First-principles data

tetragonal ordered Hg₀.₅Zn₀.₅Se (space group P4̄m2, no. 115), boron replacing zinc, 1 in 8 by PET-MAD-S 1.6 (machine-learned potential) -> substitution energy 2.47 eV
A15 V3Ge, Rh_V center, 1 in every 24 substituted by r2SCAN+SOC -> substitution energy -1.05 eV
Zr2AuZn (space group I4/mmm), In substituting for Zn, 1 in 8 by r²SCAN -> substitution energy -0.29 eV
Mg5GaSn (space group P4/mmm), Hg substituting for Ga, 1 in 8 by LDA (remark: doubtful: it includes the strain energy of another functional's geometry) -> substitution energy -0.57 eV
Ti2Zn5Sn (space group Pbam, no. 55), Mo_Ti center, 1 in every 8 substituted by PET-OMat-S (machine-learned potential) -> substitution energy 1.05 eV
SiO2 (space group C2/c, no. 15), Nb_Si center (site 1 of 2), 1 in every 18 substituted by HSE -> substitution energy 2.48 eV
Zr4SiC2 (space group Cmcm, no. 63), Cl_C center, 1 in every 8 substituted by PET-OMat-S (machine-learned potential) -> substitution energy 0.29 eV
WPO5 (space group C2/c, no. 15), As_O center (site 2 of 3), 1 in every 20 substituted by GGA-PBEsol -> substitution energy 4.97 eV
CuAu-ordered CuInS2, Fe_In center, 1 in every 8 substituted by BEEF-vdW (remark: doubtful: it includes the strain energy of another functional's geometry) -> substitution energy 0.73 eV
pyrochlore La2Sn2O7, Ti_La center, 1 in every 8 substituted by MACE-MPA-0 (machine-learned potential) -> substitution energy 2.27 eV
ordered Sc0.2In0.8N (space group Cm, no. 8), Al_In center (site 4 of 4), 1 in every 12 substituted by HSE -> substitution energy -2.79 eV
ilmenite CdSnO3 (space group R-3, no. 148), Sc_Sn center, 1 in every 8 substituted by PET-OMat-S (machine-learned potential) -> substitution energy -3.25 eV
Ir, Ge_Ir center, 1 in every 27 substituted by r²SCAN -> substitution energy 0.68 eV
Lu3TaO7 (space group C222_1, no. 20), La_Lu center (7-fold site), 1 in every 12 substituted by HSE -> substitution energy 0.45 eV
Cu3Si (space group C2/m, no. 12), In_Si center, 1 in every 8 substituted by HSE -> substitution energy 0.10 eV
chalcopyrite CuInTe2, Co_Cu center, 1 in every 8 substituted by r2SCAN+rVV10 (remark: doubtful) -> substitution energy 0.88 eV
TiPtGa (space group P6_3/mmc, no. 194), Hf_Ti center, 1 in every 12 substituted by r²SCAN -> substitution energy -0.15 eV
AgAlO2 (space group P63/mmc), Nb substituting for Al, 1 in 8 by HSE -> substitution energy 3.20 eV
Pb5CdSe3Te3 (space group Pmm2, no. 25), Al_Pb center (site 3 of 5), 1 in every 10 substituted by r²SCAN -> substitution energy 0.60 eV
KNa2VO4 (space group I-42m), Cs substituting for Na, 1 in 8 by r2SCAN+D3(BJ)-ATM -> substitution energy 0.84 eV
Ga2AlP3 (space group Pm, no. 6), Sn_Al center (site 1 of 2), 1 in every 4 substituted by GGA-PBEsol -> substitution energy 1.99 eV
MgAgCl3 (space group P-31m, no. 162), Al_Mg center, 1 in every 6 substituted by HSE (remark: doubtful: it includes the strain energy of another functional's geometry) -> substitution energy 3.15 eV
delafossite AgInO2 (space group R-3m), Rh substituting for Ag, 1 in 7 by PET-OMat-S (machine-learned potential) -> substitution energy 1.77 eV
Nb3Se4 (space group P6_3/m, no. 176), Pd_Nb center, 1 in every 12 substituted by HSE -> substitution energy 1.80 eV
ordered BeGeP0.5As1.5 (space group C2, no. 5), B_Ge center, 1 in every 8 substituted by PET-OMAD-S (machine-learned potential) -> substitution energy 0.75 eV
Hf3Te2 (space group I4/mmm), Au substituting for Hf (13-fold site), 1 in 15 by LDA (remark: doubtful: it includes the strain energy of another functional's geometry) -> substitution energy 0.59 eV
B2 NiAl (space group Pm-3m), W substituting for Al, 1 in 16 by GGA-PBEsol -> substitution energy 2.34 eV
Co2PtCu4Al3 (space group P3m1, no. 156), Zn_Cu center (site 4 of 4), 1 in every 12 substituted by r²SCAN -> substitution energy -0.33 eV
FeIr2Zn (space group P4/mmm, no. 123), Al_Zn center, 1 in every 8 substituted by MACE-MPA-0 (machine-learned potential) -> substitution energy -1.33 eV
ScZrRuIn (space group P4mm, no. 99), Hf_Sc center, 1 in every 8 substituted by optB88-vdW (remark: doubtful: it includes the strain energy of another functional's geometry) -> substitution energy 0.51 eV
Nb3Si2 (space group P4/mbm), Mn substituting for Nb (6-fold site), 1 in 18 by HSE -> substitution energy 1.53 eV
B20 PdAl, As_Pd center, 1 in every 16 substituted by SevenNet-l3i5 (machine-learned potential) -> substitution energy 2.14 eV